First-principles data

second transition state in the aqueous cleavage of the Si-N bond of Si(OSiH3)2(NH2)-NHSiH3 (a cluster model of silicon oxynitride) by H3PO4 with H3O⁺, 3 further explicit waters, etchant at 1 mol/L, its parts already together, associative path; at this point: H transfer by ωB97M-V/SMD//B3LYP-D4 → Si-N Wiberg bond order (bond to the leaving group) 0.63, intrinsic atomic orbital charge on the central Si 1.83 e, intrinsic atomic orbital charge on the leaving N -1.05 e
second intermediate species in Si–N bond rupture through attack of HF2⁻ on Si(NH2)2F-NHSiH3 (a molecular model of silicon nitride) in aqueous medium, 6 further explicit waters, etchant at 1 mol/L, associative path; at this point: adduct by ωB97M-V/SMD//B3LYP-D4 → Si-N Wiberg bond order (bond to the leaving group) 0.62, Si-O Wiberg bond order (new bond) 0.40
the first transition state in the aqueous cleavage of the Si-N bond of Si(NHSiH3)(NH2)2-NHSiH3 (a cluster model of silicon nitride) by HF with H3PO4, 3 further explicit waters, etchant at 1 mol/L, its parts already together, associative path; at this point: Si-F forms by ωB97M-V/SMD//B3LYP-D4 → Si-N Wiberg bond order (bond to the leaving group) 0.90, intrinsic atomic orbital charge on the central Si 1.79 e, intrinsic atomic orbital charge on the leaving N -1.16 e, Si-F Wiberg bond order (forming bond) 0.10
second intermediate species in Si–N bond rupture through attack of OH⁻ on SiF3-NHSiH3 (a molecular model of silicon nitride) in aqueous medium, 6 further explicit waters, etchant at 1 mol/L, associative path; at this point: adduct by ωB97M-V/SMD//B3LYP-D4 → Si-N Wiberg bond order (bond to the leaving group) 0.60, intrinsic atomic orbital charge on the central Si 1.90 e, intrinsic atomic orbital charge on the leaving N -1.17 e
intermediate in the aqueous cleavage of the Si-N bond of Si(OSi(OH)3)(OH)2-NHSiH3 (a cluster model of nitride with silica on it) by two HF, 3 further explicit waters, etchant at 1 mol/L, its parts already together, associative path; at this point: adduct by ωB97M-V/SMD//B3LYP-D4 → Si-N Wiberg bond order (bond to the leaving group) 0.38, intrinsic atomic orbital charge on the central Si 1.91 e, intrinsic atomic orbital charge on the leaving N -0.94 e, Si-F Wiberg bond order (new bond) 0.53
the third intermediate in the aqueous cleavage of the Si-N bond of Si(NH2)3-NH2 (a cluster model of silicon nitride) by H2F3⁻, 3 further explicit waters, etchant at 1 mol/L, associative path; at this point: adduct by ωB97M-V/SMD//B3LYP-D4 → Si-N Wiberg bond order (bond to the leaving group) 0.79, intrinsic atomic orbital charge on the central Si 1.79 e, intrinsic atomic orbital charge on the leaving N -1.01 e, Si-F Wiberg bond order (new bond) 0.49
first transition state in the aqueous cleavage of the Si-N bond of SiCl(OH)2-NHSiH3 (a cluster model of nitride with leftover Cl) by HF with H3PO4, 3 further explicit waters, etchant at 1 mol/L, its parts already together, associative path; at this point: Si-O forms and H transfer by ωB97M-V/SMD//B3LYP-D4 → Si-N Wiberg bond order (bond to the leaving group) 0.81, intrinsic atomic orbital charge on the central Si 1.71 e, intrinsic atomic orbital charge on the leaving N -1.19 e, Si-O Wiberg bond order (forming bond) 0.21
the third intermediate in the aqueous cleavage of the Si-N bond of Si(NHSiH3)F2-NHSiH3 (a cluster model of silicon nitride) by F⁻ with NH4⁺, 3 further explicit waters, etchant at 1 mol/L, its parts already together, associative path; at this point: adduct by ωB97M-V/SMD//B3LYP-D4 → Si-N Wiberg bond order (bond to the leaving group) 0.40, intrinsic atomic orbital charge on the central Si 1.90 e, intrinsic atomic orbital charge on the leaving N -0.93 e, Si-O Wiberg bond order (new bond) 0.42
first intermediate in the aqueous cleavage of the Si-N bond of Si(NHSiH3)(OH)2-NHSiH3 (a cluster model of silicon nitride) by HF2⁻ with NH4⁺, 3 further explicit waters, etchant at 1 mol/L, its parts already together, associative path; at this point: adduct by ωB97M-V/SMD//B3LYP-D4 → Si-N Wiberg bond order (bond to the leaving group) 0.69, intrinsic atomic orbital charge on the central Si 1.81 e, intrinsic atomic orbital charge on the leaving N -1.16 e, Si-F Wiberg bond order (new bond) 0.39
third intermediate in the aqueous cleavage of the Si-N bond of Si(NH2)3-NH2 (a cluster model of silicon nitride) by acid hydrolysis with H3O⁺, 4 further explicit waters, etchant at 1 mol/L, associative path; at this point: adduct by ωB97M-V/SMD//B3LYP-D4 → Si-N Wiberg bond order (bond to the leaving group) 0.83, intrinsic atomic orbital charge on the central Si 1.74 e, intrinsic atomic orbital charge on the leaving N -1.04 e, Si-O Wiberg bond order (new bond) 0.72
third transition state in the aqueous cleavage of the Si-N bond of Si(CH3)2(NH2)-NHSiH3 (a cluster model of SiCN) by HF with H3PO4, 3 further explicit waters, etchant at 1 mol/L, its parts already together, associative path; at this point: Si-N breaks by ωB97M-V/SMD//B3LYP-D4 (remark: the vibrations don't confirm a saddle) → Si-N Wiberg bond order (bond to the leaving group) 0.14, intrinsic atomic orbital charge on the central Si 1.71 e, intrinsic atomic orbital charge on the leaving N -1.00 e
the first transition state in the aqueous cleavage of the Si-N bond of Si(OH)3-NHSi(OH)3 (a cluster model of silicon nitride) by two HF, 3 further explicit waters, etchant at 1 mol/L, its parts already together, associative path; at this point: Si-F forms and 2 H transfers by ωB97M-V/SMD//B3LYP-D4 → Si-N Wiberg bond order (bond to the leaving group) 0.50, intrinsic atomic orbital charge on the central Si 1.90 e, intrinsic atomic orbital charge on the leaving N -0.97 e, Si-F Wiberg bond order (forming bond) 0.18